When EuHCl (P4/nmm) is calculated with r²SCAN, the constant-volume specific heat capacity at 298 K is 0.291 J g⁻¹ K⁻¹. When Cu2GaBS4 (I-4) is calculated with r²SCAN, the constant-volume specific heat capacity at 298 K is 0.499 J g⁻¹ K⁻¹. When Be2(BO3)F (R-3c) is calculated with r²SCAN, the constant-volume specific heat capacity at 298 K is 0.968 J g⁻¹ K⁻¹. We ran r²SCAN+U on NiSn(BO3)2 (R-3) and found that its constant-volume specific heat capacity at 298 K is 0.520 J g⁻¹ K⁻¹.